Computed values

Tl3In2Cl2Br3 [Cm], +2.4% biaxial strain in the (001) plane / LDA / calculated direct band gap: 1.190 eV
Ca4N2BrI [R-3m] / HSE06 / calculated direct band gap: 3.506 eV